Calculated properties

compound & case & functional & remark & nearest La–F separation [angstrom] & average bond vector change in regions remote from the dopants [angstrom] \\
\hline
a free-standing (-111) film of 6 cation layers cut from monoclinic (P21/c) ZrO2 & bare, doped with 1 La for Zr and 1 F for O per 44 Å² cell, dopants in the second cation layer & r²SCAN+rVV10 & not checked against measurements & 3.62 & 0.02 \\